Simulation summary

With r2SCAN+rVV10, we obtain for the band of the umbrella of CH3 bonded to Si (3 modes per cell) at the reacting site after the step N-H* + SiMe3(NMe2) → N-SiMe3* + HNMe2 on SiO₂(101) (α-cristobalite, 4.9 NH₂/nm²) (1.6 nm² cell) (remark: not checked against measurements; one of several forms of this termination; the product may have lower forms) an infrared intensity I⊥ (per cell, field perpendicular to the surface plane) of 25 km/mol.

With RPBE//rev-vdW-DF2, we obtain for the CH adlayer on the Si-terminated RhSi(011) surface (MnP-type structure, axes b < a < c) (1.58 nm² cell) (remark: not checked against measurements; the surface itself rearranges) a ΔEf per adsorbate at 12.0 nm^-2 vs. CH₄(g) and H₂(g), mean of 2.52 eV and a ΔEf per adsorbate at 12.6 nm^-2 vs. CH₄(g) and H₂(g), mean of 2.63 eV.

With r2SCAN+rVV10, we obtain for a surface In atom (bonded to 3 P, and to Cl of the adsorbate; 0.4 Å below the adsorbate-free surface's top heavy atom; one of 2 alike) beside intact adsorbed HfCl4 on bare InP(110) (coverage 0.68 per nm²) an In-P bond length (min) of 2.51 Å, a longest In-P bond distance of 2.56 Å and a surface–adsorbate In–Cl bond length of 2.69 Å.

With r2SCAN-D4//ωB97X-D3(BJ), we obtain for the gas-phase dissociation In(OEt)3 → In(OEt)2 + OEt (remark: not checked against measurements; a structure keeps a stray imaginary mode) a bond dissociation energy D_0 of 2.62 eV.

With LDA, we obtain for polar orthorhombic (Pca21) HfO₂ with Sc on 9.38% of the cation sites and P on 9.38% of the cation sites (stress-free, one quasi-random Hf26Sc3P3O64 cell, single domain, axis 1 the long one and 3 along the polarization as counted from fluorite) (remark: not checked against measurements) an elastic stiffness constant C11 of 302 GPa, an elastic stiffness constant C22 of 300 GPa, an elastic stiffness constant C33 of 337 GPa, an elastic stiffness constant C23 of 133 GPa, an elastic stiffness constant C13 of 107 GPa and an elastic stiffness constant C12 of 110 GPa.

Calculations on a free-standing 0.78 nm diameter [110] nanowire of Ag [Fm-3m] (8 atoms per repeat) with r²SCAN yield a broken-bond fraction of the ideal bulk-truncated structure (bulk bonds ≤ 3.48 Å) of 33 % and a fraction of undercoordinated atoms in the ideal bulk-cut structure of 88 %.

Calculations on a Zn atom (bonded to 4 O; 3.61 Å from the defect) at interstitial H (charge +1; as a hydroxyl; nearest metals Zn at 2.6 Å, Ga at 2.7 Å, Zn at 2.8 Å, Zn at 2.8 Å and In at 2.9 Å) in a-In–Ga–Zn–O with cation ratio In:Ga:Zn = 5:1:6 with HSE06 on r2SCAN geometries (remark: such values missed their lab check; a learned potential made the glass) yield a C_Q(⁶⁷Zn) of -17.5 MHz.

With ωB97M-V//ωB97X-D3(BJ), we obtain for the gas-phase silylation TiBr4 + SiH2Cl2 → Ti(SiHCl2)Br3 + HBr an Eckart tunneling coefficient of the highest-lying transition state at 100 °C of 1.1, an Eckart tunneling coefficient of the highest-lying transition state at 200 °C of 1.1, an Eckart tunneling coefficient of the highest-lying transition state at 300 °C of 1.1 and an Eckart tunneling coefficient of the highest-lying transition state at 400 °C of 1.

Calculations on [VOF₄]²⁻ dissolved in water (distorted square pyramidal, doublet) with B3LYP-D4/C-PCM with no outer waters yield a highest harmonic vibrational frequency of 980 cm^-1.

Calculations on polar orthorhombic (Pca21) ZrO₂ with Ce on 6.25% of the cation sites (clamped to the polar phase's (001) plane at -2% biaxial strain, in its own lowest orientation, one quasi-random Zr30Ce2O64 cell) with r²SCAN (remark: not checked against measurements) yield a calculated energy band gap (counting any defect levels) of 2.35 eV.

Calculations on a single water molecule incorporated molecularly or as two hydroxyl groups in amorphous indium gallium zinc oxide (In:Ga:Zn = 3:1:1) (at a site beside a void where it rests at charge 0 as two hydroxyls, with O bonded to Ga at 1.89 Å, In at 2.23 Å, and O bonded to Ga at 1.97 Å, In at 2.23 Å, Fermi level at the conduction band minimum, against water vapour) with HSE06 (relaxed in HSE06) (remark: a learned potential made the glass; not checked against measurements, and a related check on crystals missed; without dispersion; one site in one model) yield an E^f (q = 0) of -0.69 eV.

Calculations on an O atom (bonded to 2 Al at 1.79 to 1.83 Å and 1 Zn at 2.11 Å; 4.1 Å from the defect's centre; 0.6 Å into the amorphous Al2O3 from the interface) at an O vacancy with 2 N in place of 2 O beside it (charge +2; 1.2 Å into the amorphous Al2O3 from the interface) in a stack of amorphous InGaZn₄O₇ with an amorphous Al₂O₃ overlayer with HSE06 ΔSCF (remark: atoms' shifts narrowly missed their lab check; one small model of the interface; includes a wider rearrangement of the stack; includes this model's interface dipole) yield a core-level shift (CLS) of O 1s from its mean binding energy inside the pristine (defect-free) amorphous InGaZn₄O₇ of 1.07 eV.

Calculations on the decomposition of surface-bound CHC to surface-bound C2 and H on Ru(0001) with 7.9 coadsorbed CO per nm² (1.02 nm² cell) with optB88-vdW//rev-vdW-DF2 (remark: the same calculation in rev-vdW-DF2 missed its lab check on clean surfaces' barriers) yield an activation energy from the adsorbed reactant of 1.72 eV, a reverse barrier referenced to the products adsorbed separately of 0.92 eV and a transition-state energy relative to that on the clean surface, both referenced to the gas phase of 0.88 eV.

With ωB97M-V/C-PCM//B3LYP-D4, we obtain for the wet-etch step in which aqueous HF₂⁻ and NH₄⁺ together break the Si-O bond of the SiO₂ model Si(OH)₂F-OSi(OH)₃ (3 further explicit waters, etchant at 1 mol/L, its parts already together, associative path) (remark: this method missed its lab check) an overall free-energy barrier ΔG‡ (25 °C, largest climb from the reactants or any earlier minimum) of 41.9 kJ/mol and a log10 of the reaction rate per bond in 1/s from the Eyring equation at 25 °C with the preassociated etchant complex at 1 M of 5.4.

With r2SCAN + a Boltzmann size-effect model, we obtain for ScNi2Si2 [I4/mmm] ((110) top surface, current in that plane and perpendicular to [1-10], single crystal with fully diffuse surfaces) (remark: not checked against measurements; its bulk resistivity comes from a calculation that missed its lab check) a film resistivity ρ at t = 5 nm, T = 295 K of 16.4 μΩ-cm, a film resistivity ρ at t = 10 nm, T = 295 K of 13.6 μΩ-cm and a film resistivity ρ at t = 20 nm, T = 295 K of 12.2 μΩ-cm.

Calculations on the reaction SiClI* → SiCl* + I* on Si-terminated C49-TiSi2(021) (axes a < c < b) with optB88-vdW//rev-vdW-DF2 (remark: the same calculation in rev-vdW-DF2 missed its lab check; the saddle is mainly another motion than the bond's breaking) yield an activation energy from the adsorbed reactant of 0.25 eV.

With optB88-vdW//rev-vdW-DF2, we obtain for the transfer of one nitrogen atom from adsorbed NHN to the Mo/N-terminated β-Mo₂N(001) surface to leave adsorbed NH (remark: the same calculation in rev-vdW-DF2 missed its lab check) an activation energy from the adsorbed reactant of 0.99 eV.

With PBEsol, we obtain for the band of the bend of SiH bonded to two Si and Sn (the lower in wavenumber of 2 such; one mode per cell) at the reacting site after the step SiH4(g) → SiH3* + H* (at the two atoms of one dimer (bare Si and bare Sn)) on clean Si(001)-2×1 (2.4 nm² cell) (remark: not checked against measurements; the product may have lower forms; rough, from few k-points) a sum of the two in-plane components of the infrared intensity per cell of 130 km/mol.

With transition-state theory on ωB97M(2)//PBE0-D3(BJ), we obtain for the gas-phase reaction Hf(NMe2)3(OEt) → HfH(NMe2)3 + MeCHO (remark: not checked against measurements; the saddle lies below the separated products; a lower saddle may have been missed) a decadic logarithm of k∞ in s⁻¹ at a temperature of 200 °C of -10.6, a decadic logarithm of k∞ in s⁻¹ at a temperature of 300 °C of -6.5 and a decadic logarithm of k∞ in s⁻¹ at a temperature of 400 °C of -3.6.

Calculations on the gas-phase proton-transfer reaction SiH₄ + HI → SiH₃I + H₂ with PW6B95-D3(BJ)//ωB97X-D3(BJ) yield an enthalpy of reaction at 298 K of -64.8 kJ/mol.

Calculations on the Σ19 (116)[1-10] symmetric tilt grain boundary in bcc V with r2SCAN + Landauer transport (remark: this method missed its lab check; may be that of a magnetically ordered state, which other functionals don't give; may not be converged; its magnetic state is unsure) yield a specific resistance of 1.64 fΩ m², a mean probability of electron backscattering at the interface of 68.0 % and a Landauer conductance divided by cross-sectional area of 0.4141 ×10¹⁵ S/m².

With HSE06 ΔSCF on r2SCAN geometries, we obtain for Cu on Hf's site in HfZrO4 [Pc] (polar orthorhombic phase, Hf and Zr in alternate (001) planes, charge -3, atom: O with 1 Hf at 1.98 Å, 1 Zr at 2.05 Å and 1 Cu at 2.11 Å, 2.1 Å from the defect) (remark: such values missed their lab check) an oxygen 1s core-electron binding energy minus its value at the same site in the defect-free lattice of -0.84 eV and a ΔEB(O 1s) relative to the perfect-crystal O site average of -1.08 eV.

With HSE06-D3//r2SCAN+rVV10, we obtain for RuCpEt(CO)2 adsorbed on amorphous Si3N4 with 4.3 NH2 and 4.3 NH per nm² (coverage 0.86 per nm², intact) (remark: not checked against measurements; one small patch, and a learned potential made the glass; the surface is metastable, as it has a lower form; at best metastable, as a reacted form is lower in r2SCAN+rVV10) an energy of adsorption, negative when adsorption is favorable of -0.91 eV.

With r²SCAN, we obtain for LiTaO₃ [No. 161] (LiNbO3-type structure, in compression along [0001], other stresses relaxed) a strain energy at 0.8% compressive strain of 0.5 meV per atom, a strain energy at 2% compressive strain of 3.2 meV per atom, a strain energy at 4% compressive strain of 12.7 meV per atom, a strain energy at 6% compressive strain of 28.8 meV per atom, a strain energy at 8% compressive strain of 51.6 meV per atom and a strain energy at 10% compressive strain of 81.3 meV per atom.

With HSE06, we obtain for interstitial B in BN [F-43m] (in its lowest form at each charge) (remark: not checked against measurements) a ΔE_form at ε_vol = -1.5% (hydrostatic), q = +3, EF at VBM of 310 meV, a ΔE_form at ε_vol = +1.5% (hydrostatic), q = +3, EF at VBM of -305 meV, a strain-induced change in formation energy of the defect in charge state +3 with the Fermi level at the valence band maximum, most favourable orientation, (001) biaxial strain of -2% of 962 meV, a strain-induced change in formation energy of the defect in charge state +3 with the Fermi level at the valence band maximum, most favourable orientation, (001) biaxial strain of +2% of -86 meV, a ΔE_form (-1% strain, uniaxial stress ∥ [110], q = +3, EF at VBM, most stable orientation) of 318 meV and a ΔE_form (+1% strain, uniaxial stress ∥ [110], q = +3, EF at VBM, most stable orientation) of -23 meV.

Calculations on YNiAl₄ [No. 63] (r2SCAN structure, axes a < c < b) with PBEsol yield a ballistic conductance per unit area across the (111) plane of 0.519 ×10¹⁵ S/m².

Calculations on CaF₂ [No. 225] (fluorite-type structure, in shear on (001) along [110], other stresses relaxed) with r²SCAN yield a lowest Christoffel eigenvalue ρv² over all propagation directions at 14% shear strain of 24.0 GPa and a lowest Christoffel eigenvalue ρv² over all propagation directions at 17.5% shear strain of 18.7 GPa.

Calculations on the reaction Pt(CH2CHCH2)2(g) + 2 SiH3Cl(g) → PtSi(s) + 2 CH3CHCH2(g) + SiCl2(g) + 2 H2(g) with r2SCAN+rVV10//rev-vdW-DF2 (remark: this method missed its lab check, putting depositions too far uphill) yield a ZPE-uncorrected reaction energy (electronic energies only) of -1.92 eV, a ΔG_rxn (200 °C, each gas at 1 bar) of -3.28 eV, a ΔG_rxn (300 °C, each gas at 1 bar) of -3.57 eV and a ΔG_rxn (400 °C, each gas at 1 bar) of -3.85 eV.

With rev-vdW-DF2, we obtain for Al(EtCp)(CH3)2 adsorbed on Al/Co-terminated CoAl(110) (remark: this method missed its lab check; some starts fell apart, so it may be short-lived) an Ead (negative = bound) of -2.68 eV and an E_f [reference phases: Al(s), CH₄(g), H₂(g)] of 5.52 eV.

Calculations on cleavage of Al(C₂H₅)₂Br* into Al(C₂H₅)Br* and C₂H₅* on γ-TiAl(110) terminated by Al with harmonic transition-state theory on rev-vdW-DF2 (remark: this method missed its lab check on barriers; no saddle, as the path falls straight to the products) yield a log10 k_fwd (s⁻¹) at 200 °C of 12.8, a log10 k_fwd (s⁻¹) at 300 °C of 12.7, a log10 k_fwd (s⁻¹) at 400 °C of 12.7, a log10(k_rev/s⁻¹) at 300 °C, per site at unit coverages of 11.3 and a log10 of the reaction probability per incident gas molecule at 300 °C of 0.0.

Calculations on a Pca2_1 Hf₀.₅Zr₀.₅O₂ (100) slab in vacuum (6 cation layers) (polar axis c, Hf and Zr in alternate planes, 1×2 cell, bare, doped with 1 Si for Hf per 51 Å² cell, dopants in the middle layers) with one-shot HSE06 on r2SCAN+rVV10 orbitals and geometries (remark: not checked against measurements; includes the doped film's leaving its phase) yield an E_sol (α-cristobalite in, m-HfO₂ out) of 0.274 eV per Si.

Calculations on gaseous VI4⁺ (singlet, cation of: vanadium tetraiodide) with ωB97X-D3(BJ) yield a V(center)–I(ligand) distance of 2.380 Å and an angle between two V–I bonds of 109 deg.